First-principles data

compound  space group  system  theory  remark  result
hydroxylated (101) face of α-cristobalite SiO2 with 4.9 OH nm⁻² present as single silanols  -  band of the O-H stretch of hydrogen-bonded OH bonded to Si (the higher in wavenumber of 2 such; one mode per cell) at the reacting site before the step O-Mo(NMe2)3* → O-MoH(NMe2)2* + MeN=CH2 (earlier: Mo(NMe2)4 binds at O-H and loses NMe2 as HNMe2), slab model with a cell area of 1.6 nm²  r2SCAN+rVV10  such values missed their lab check in r2SCAN+rVV10  harmonic frequency 3544 cm-1; harmonic frequency with H replaced by D 2582 cm-1
cubic InP  F-43m  In-site Ag (Ag_In), spin-polarized, total moment 2 μB at charge state 0 and 1 μB at charge state -1  HISS  -  generalised configuration coordinate offset ΔQ between the 0 and -1 charge states 2.56 amu^½ Å; largest atom displacement on changing charge state, 0/-1 0.07 Å
O4 Si1 Zr1  I41/amd  pair made of O-site F and Zr-site La (F_O–La_Zr), charge +1, spin 1/2, about C1 symmetry, nucleus: Si with 4 O at 1.60 to 1.65 Å, 1.65 Å from the atom with the most spin  PBEsol on HSE06 geometries  the defect's images may have set the spin's place; the isotropic part lacks core polarization  ²⁹Si a_iso 18.7 MHz; anisotropic ²⁹Si hyperfine constant b (A∥ = a + 2b) -0.71 MHz
Si  Fd-3m  Co on Si's site at the 90° Shockley partial, Burgers vector 1/6⟨112⟩, line along ⟨110⟩, glide plane (111), core structure: glide set, with the double-period reconstruction, one defect per 15.4 Å of line  r2SCAN  this method missed its lab check  defect–dislocation binding energy at midgap E_F, q = 0 at the core and q = -1 in the bulk, positive for attraction 0.75 eV; binding energy to the dislocation in charge state 0 (positive = attractive) 0.65 eV; binding energy to the dislocation in charge state -1 (positive = attractive) 0.88 eV
6-layer WSe2 in AbA BcB CaC BcB CaC AbA stacking  -  stacking sequence read from the bottom up, capital letters denote anions  HSE06-D3(BJ) on r2SCAN+rVV10 geometries  not checked against measurements  electrostatic potential difference (vacuum above minus vacuum below) -137.3 mV; OOP 2D polarization (positive when pointing up) -1.216 pC/m
hydroxylated alpha-Al2O3 (1-102) carrying 4.1 × 10¹⁴ terminal and 4.1 × 10¹⁴ bridging OH per cm²  -  band of the bend of OH bonded to three Al (mixed with the Al-O stretch of O bonded to three Al and Hf; the 4th highest in wavenumber of 4 such; one mode per cell) at the reacting site after the step O-H* + HfCl4 → O-HfCl3* + HCl, slab model with a cell area of 1.2 nm²  rev-vdW-DF2  such values missed their lab check in r2SCAN+rVV10; the product may have lower forms; less sure, as it couples to atoms that were held  harmonic frequency 606 cm-1
wurtzite AlN  P63mc  Ca on Al's site next to Ga on Al's site, charge 0, spin 1/2, about C1 symmetry, nucleus: Al with 4 N at 1.86 to 1.93 Å, 1.93 Å from the atom with the most spin  PBEsol on HSE06 geometries  the isotropic part lacks core polarization  isotropic component of the aluminum-27 hyperfine interaction -15.6 MHz; axial part b of the aluminum-27 hyperfine interaction (A∥ = A_iso + 2b) 0.64 MHz
elementary step cyclo[CCCHCH(O)CHCH]* + O* -> cyclo[CCCHCCH(O)CH]* + OH* on the Ir(100) surface  -  -  harmonic transition-state theory on optB88-vdW//rev-vdW-DF2  the same calculation in rev-vdW-DF2 missed its lab check on barriers  log10 of the forward rate coefficient in s⁻¹ per surface site at 200 °C, for unit coverages of the reactants -2.0; log10 of the forward rate coefficient in s⁻¹ per surface site at 300 °C, for unit coverages of the reactants 0.6; log10 of the forward rate coefficient in s⁻¹ per surface site at 400 °C, for unit coverages of the reactants 2.4; log10 of the backward rate constant in site⁻¹ s⁻¹ at 300 °C and unit coverages 8.9
4H-SiC(11-20), clean before adsorbing 11.2 Cl nm⁻²  -  in-plane supercell area: 1.07 nm2  r2SCAN+rVV10  a rebuilt layer, which a real surface needn't reach; from a provisional projection  mean ICOHP of the intact Si–C back bonds before modification, for surface Si bonded to 1 Cl of the added atoms -7.95 eV; bond-averaged ICOHP for intact back bonds from surface Si with 1 added Cl to neighboring C, after modification -7.52 eV
P_Si + H near the Si4O5N2/Si(001) interface  -  7.7 Å from interface 1 on the Si side  r2SCAN  one site in one model; not checked against measurements  passivation energy E_pass vs. molecular H2 (E_F = E_v + E_g/2 of Si, exothermic if negative) 1.02 eV
Zr on Ta's site in amorphous TaC  -  mean over sites  PBEsol on r2SCAN geometries  not checked against measurements; a learned potential made the glass  E_sub (vs. bulk Zr and bulk Ta) -0.63 eV
bare (0001) β-Si3N4  -  surface Si atom (bonded to 3 N, and to O of the adsorbate; 0.3 Å below the adsorbate-free surface's top heavy atom) beside reacted Mo(CO)6 (split into C5MoO5 (on N and Si) and CO (on N and Si)), adsorbed at an areal density of 0.67/nm²  r2SCAN+rVV10  the surface is metastable, as it has a lower form; other products may be lower  shortest Si–N bond length 1.64 Å; maximum Si–N bond length 1.79 Å; Si–O(ads) bond length 1.84 Å
dissociation of adsorbed H2 into 2 adsorbed H on Rh(211) precovered with 2.2 hexafluoroacetylacetonate per nm²  -  1.78 nm² cell, hfac: hexafluoroacetylacetonate  optB88-vdW//rev-vdW-DF2  the same calculation in rev-vdW-DF2 missed its lab check on clean surfaces' barriers; it may split as it lands; the search may have missed a lower arrangement of the layer  activation barrier relative to the adsorbed reactant 0.05 eV
(La, Ga) co-substituted perovskite BaTiO3 (4 La on Ba sites and 4 Ga on Ti sites per 8 formula units)  -  one quasi-random supercell, σ = 0, SG Cc, pseudocubic setting a ≤ b ≤ c, one domain, 0 K, clamped (constant strain)  LDA  the same calculation in r2SCAN+rVV10 missed its lab check  smallest eigenvalue of the static dielectric tensor 56.8; median eigenvalue of the static permittivity tensor ε_s 60.9; static relative permittivity ε_r (maximum principal value) 71.2
Mo1 P1  P-6m2  W diffusion by exchange with a vacancy, replacing molybdenum, with a molybdenum-site vacancy as its partner  r2SCAN  a structure wasn't relaxed in its final electronic state  QTAIM (Bader) net atomic charge of W at the saddle point 0.98 e; transition-state tungsten magnetic moment 0 μB; relaxation volume at the saddle point 3.2 Å^3; closest W-P contact in the saddle-point configuration 2.29 Å; closest W-Mo contact in the saddle-point configuration 2.63 Å
m-HfO2  -  pair made of Hf-site Sc and Hf-site Sn (Sc_Hf–Sn_Hf), charge 0, spin 1/2, about C1 symmetry, nucleus: Hf with 7 O at 2.04 to 2.23 Å, 2.23 Å from the atom with the most spin  PBEsol on HSE06 geometries  -  Voronoi atomic spin population ρ -0.009 electrons
amorphous In-Ga-Zn-O (In:Ga:Zn = 10:1:1)  -  O atom (bonded to 3 In and 1 Zn; 2.80 Å from the defect) at an O vacancy holding one H (charge -1; as H on metal; the missing O was bonded to 4 In; nearest metals In at 2.0 Å, In at 2.5 Å, In at 2.5 Å, Ga at 2.7 Å and In at 3.2 Å)  HSE06 on r2SCAN geometries  such values missed their lab check; a learned potential made the glass; it may ionize in a larger cell; metals trap two of the electrons, and in HSE06 such forms are almost never as stable as charge +1; includes a lasting rearrangement of the glass  C_Q (e²qQ/h) of ¹⁷O -3.13 MHz
short-circuited Mo(110)/Hf0.5Zr0.5O2(001)/Mo(110) capacitor with a polar Pca2_1 film  -  8 cation planes thick, ordered alloy, bcc Mo strained to fit the film, abrupt single-domain model, polarization counted from cubic fluorite, with Ta in place of the metal of the electrode's first plane at its top interface, polarized away from the top interface, at the interface that the polarization points away from  r2SCAN+rVV10  not checked against measurements  surface density of contacts between the film's Zr and the electrode's Ta 13.9 per nm²; smallest interatomic separation between film-side Zr and electrode-side Ta 3.06 Å; avg. contact length, film Zr to electrode Ta 3.47 Å
the reaction AlH3(N(CH3)3)* → AlH3* + N(CH3)3* on Ru(0001) precovered with 1.3 hfac per nm²  -  1.59 nm² cell, hfac: hexafluoroacetylacetonate  harmonic transition-state theory on RPBE//rev-vdW-DF2  it may split as it lands; may be too fast, as any rise to the separated fragments isn't counted  base-10 logarithm of the forward reaction rate constant in s⁻¹ at 200 °C -8.0; base-10 logarithm of the forward reaction rate constant in s⁻¹ at 300 °C -4.4; base-10 logarithm of the forward reaction rate constant in s⁻¹ at 400 °C -1.9
aqueous oxidation of the Si-H bond of SiH2(CH3)-H (a cluster model of hydrogen-rich SiC or SiCO) by peracetic acid  -  stepwise oxidative pathway, 1 M etchant, 3 added explicit waters  PBE0-D3(BJ)/SMD//B3LYP-D4  this method missed its lab check  maximum Gibbs energy rise from the reactants or any minimum to a later transition state at 25 °C 126.6 kJ/mol; common logarithm of the transition-state theory (TST) rate per bond per second in 1 molar etchant at 25 °C -9.4
wurtzite GaN  P63mc  pair made of Ga-site Ca and Ga-site Si (Ca_Ga–Si_Ga), charge +1, spin 1/2, about C1 symmetry, nucleus: Ga with 4 N at 1.94 to 1.95 Å, 3.38 Å from the atom with the most spin  r2SCAN on HSE06 geometries  -  ⁶⁹Ga quadrupole coupling constant -3.25 MHz; Voronoi atomic spin population ρ -0.002 electrons
interstitial H atom in the vicinity of the a-Y2O3/a-SiO2 interface  -  depth of 3.8 Å in amorphous Y2O3 from interface 1, 1 O neighbor(s) in charge state +2, 3 Y neighbor(s) in charge state -1, E_F = E_VBM of a-Y2O3, referenced to molecular H2  r2SCAN  one site in one model; not checked against measurements  ΔH_f (q = +1) -2.49 eV
amorphous gallium-zinc oxide (2:1 Ga:Zn)  -  Zn atom (bonded to 4 O; 3.68 Å from the defect) at an O vacancy (charge 0; the missing O was bonded to 3 Ga; nearest metals Ga at 1.3 Å, Ga at 1.8 Å, Ga at 2.9 Å, Zn at 3.4 Å and Ga at 3.5 Å)  LAK on r2SCAN geometries  such values missed their lab check; a learned potential made the glass; includes a lasting rearrangement of the glass; the sign means little, as η is near 1  nuclear quadrupole coupling constant C_Q of ⁶⁷Zn 26.8 MHz
Al  Fm-3m  Br trapped at a vacancy, vacancies in equilibrium, under 1 bar of Br2, if no compound forms  r2SCAN+rVV10 on rescaled r2SCAN geometries  not checked against measurements  log₁₀ solubility of Br (Br/host atomic ratio) at 100 °C -31.5; log₁₀ solubility of Br (Br/host atomic ratio) at 400 °C -19.1; log₁₀ solubility of Br (Br/host atomic ratio) at 800 °C -13.3